RPBE ΔSCF on r²SCAN+rVV10 geometries run on adsorbate-free Mo (110) facet, surface Mo atom (bonded to 2 H and 10 Mo; level with the adsorbate-free surface's top heavy atom; one of 2 alike) beside reacted H2 (split into 2 × H (on Mo)), 0.89 nm⁻² coverage (remark: other products may be lower) finished: Mo 3d5/2 binding energy (referenced to the Fermi level, calibrated to one measured line) = 227.81 eV, Mo 3d5/2 core-level shift with respect to the substrate line = -0.09 eV